Computed values

[DFT-LDA] Mg₄LaY (#216), -4.5% biaxial strain in the (110) plane: density of states N(E) averaged over approximately EF ± 0.2 eV = 1.020 states/eV per atom
[DFT (PBEsol)] Pb₂SnSTe₂ (#156): frequency of the lowest Γ-point optical mode (negative values denote imaginary frequencies) = 32.06 cm^-1
[r2SCAN+SOC] antiperovskite Sr3SnO (Pm-3m), -2.4% biaxial strain in the (001) plane: total energy per atom referenced to zero strain = 11.58 meV/atom, mean in-plane stress σ∥ (positive = tensile) = -2.994 GPa
[CHGNet 0.3.0 (machine-learned potential)] WMoSn (I4/mmm), +1% biaxial strain in the (001) plane, other dimensions held (remark: doubtful: it relaxed to a cell whose proportions differ from the given one's by over 8%): total energy per atom referenced to zero strain = 1.779 meV/atom, mean in-plane stress σ∥ (positive = tensile) = 1.448 GPa
[DFT (PBEsol)] Au₃Sn₄ (#12): cell length a = 7.848 Å, unit-cell edge length b = 4.519 Å, c = 9.647 Å, crystallographic density Dx = 10.74 g/cc, mean nearest-neighbour distance = 2.796 Å, β (conventional cell) = 105.6 °
[rVV10] tin sesquioxide (#12), +1% biaxial strain in the (001) plane: average volume per atom = 16.3 Å3/atom
[r2SCAN meta-GGA] ordered MgS₀.₅Se₀.₅ (#166), -1% biaxial strain in the (0001) plane: frequency of the lowest Γ-point optical mode (negative values denote imaginary frequencies) = 142.1 cm^-1, κl,avg (300 K) = 6.324 W/(m·K), κ_lat ⊥ c at 300 K = 6.319 W/(m·K), lattice thermal conductivity κL along c at 300 K = 6.335 W/(m·K), orientation-averaged phonon thermal conductivity at 300 K for isotopically pure material = 6.541 W/(m·K)
[r2SCAN+D3(BJ)] BaVSbO6 (P312): directionally averaged hole effective mass (harmonic mean) = 1.943 m_0
[r2SCAN+rVV10] Cu₂MoBr₆ (#148): heat of formation = -0.73 eV per atom
[PBEsol+D3(BJ)] CaSbO₂Cl (#11), +1% biaxial strain in the (001) plane: total energy per atom referenced to zero strain = 0.926 meV/atom, mean in-plane stress σ∥ (positive = tensile) = 0.977 GPa
[HSE06 hybrid DFT] Ca₂OS (#166): calculated band gap = 3.41 eV
[DFT (PBEsol)] Na₄BrF₃ (#221) (remark: doubtful: the cell and its end members may not have kept one structure): enthalpy of mixing ΔH_mix from the Fm-3m end members NaF and NaBr = 202.4 meV/atom